Task: estimate the r2SCAN meta-GGA result for Hf3Co2RhGa3 (space group P-62m, no. 189).
Answer: rigidity modulus 64.9 GPa, Young's modulus 171 GPa, Poisson's ratio ν 0.32, ρ_calc 11.4 g/cc, incompressibility K 157 GPa and A^U 1.8

Q: What does r2SCAN meta-GGA give for Cu3Zn(P2O7)2 (space group P21/c, no. 14)?
A: The rigidity modulus is 43.0 GPa, the Young's modulus is 103 GPa, the Poisson's ratio ν is 0.20, the ρ_calc is 4.10 g/cc, the incompressibility K is 47.8 GPa and the A^U is 1.5.

Q: What does r2SCAN meta-GGA give for Ti5Zn2Al (space group I4/mmm, no. 139)?
A: The rigidity modulus is 66.2 GPa, the Young's modulus is 166 GPa, the Poisson's ratio ν is 0.26, the ρ_calc is 5.13 g/cc, the incompressibility K is 114 GPa and the A^U is 1.3.

Q: What does r2SCAN meta-GGA give for LiCaSn (space group P-6m2, no. 187)?
A: The rigidity modulus is 28.7 GPa, the Young's modulus is 67.7 GPa, the Poisson's ratio ν is 0.18, the ρ_calc is 3.67 g/cc, the incompressibility K is 34.8 GPa and the A^U is 0.06.

Q: What does r2SCAN meta-GGA give for ZrTiSi (space group P4/nmm, no. 129)?
A: The rigidity modulus is 77.5 GPa, the Young's modulus is 196 GPa, the Poisson's ratio ν is 0.26, the ρ_calc is 5.22 g/cc, the incompressibility K is 136 GPa and the A^U is 1.8.

Task: estimate the r2SCAN meta-GGA result for LaY2Ni4Zn2 (space group C2/m, no. 12).
Answer: rigidity modulus 31.6 GPa, Young's modulus 85.4 GPa, Poisson's ratio ν 0.35, ρ_calc 6.96 g/cc, incompressibility K 93.9 GPa and A^U 0.61

Q: What does r2SCAN meta-GGA give for MnNi9Sn2 (space group P4/mmm)?
A: The rigidity modulus is 85.9 GPa, the Young's modulus is 223 GPa, the Poisson's ratio ν is 0.30, the ρ_calc is 9.36 g/cc, the incompressibility K is 183 GPa and the A^U is 0.67.

Task: estimate the r2SCAN meta-GGA result for HfPd5P (space group P4/mmm).
Answer: rigidity modulus 56.5 GPa, Young's modulus 154 GPa, Poisson's ratio ν 0.36, ρ_calc 11.3 g/cc, incompressibility K 185 GPa and A^U 0.61

Task: estimate the r2SCAN meta-GGA result for La2Ni3AuGe4 (space group P-4m2, no. 115).
Answer: rigidity modulus 55.1 GPa, Young's modulus 143 GPa, Poisson's ratio ν 0.30, ρ_calc 8.72 g/cc, incompressibility K 118 GPa and A^U 0.38

Q: What does r2SCAN meta-GGA give for ScFeRh4Ga2 (space group P4/mmm)?
A: The rigidity modulus is 90.5 GPa, the Young's modulus is 236 GPa, the Poisson's ratio ν is 0.30, the ρ_calc is 9.62 g/cc, the incompressibility K is 198 GPa and the A^U is 0.11.

Task: estimate the r2SCAN meta-GGA result for Y3Co2Pt (space group P4/mmm).
Answer: rigidity modulus 50.2 GPa, Young's modulus 127 GPa, Poisson's ratio ν 0.26, ρ_calc 8.00 g/cc, incompressibility K 89.6 GPa and A^U 0.05

Task: estimate the r²SCAN+rVV10 result for K2MgCdSb2 (space group P-4m2, no. 115).
Answer: rigidity modulus 15.9 GPa, Young's modulus 39.9 GPa, Poisson's ratio ν 0.25, ρ_calc 4.06 g/cc, incompressibility K 26.9 GPa and A^U 0.54

Q: What does r2SCAN meta-GGA give for Hf4Ir7Ge6 (space group Im-3m, no. 229)?
A: The rigidity modulus is 104 GPa, the Young's modulus is 270 GPa, the Poisson's ratio ν is 0.30, the ρ_calc is 15.3 g/cc, the incompressibility K is 222 GPa and the A^U is 0.03.

Q: What does r²SCAN+rVV10 give for C11H19NO4 (space group P1, no. 1)?
A: The rigidity modulus is 7.4 GPa, the Young's modulus is 18.6 GPa, the Poisson's ratio ν is 0.26, the ρ_calc is 1.33 g/cc, the incompressibility K is 11.3 GPa and the A^U is 2.6.

Task: estimate the r2SCAN meta-GGA result for MoCr2Rh5 (space group I4/mmm, no. 139).
Answer: rigidity modulus 126 GPa, Young's modulus 321 GPa, Poisson's ratio ν 0.27, ρ_calc 10.8 g/cc, incompressibility K 234 GPa and A^U 0.62

Q: What does r²SCAN+rVV10 give for LaBiSb2 (space group P4/mmm, no. 123)?
A: The rigidity modulus is 14.0 GPa, the Young's modulus is 39.1 GPa, the Poisson's ratio ν is 0.39, the ρ_calc is 8.45 g/cc, the incompressibility K is 59.7 GPa and the A^U is 4.2.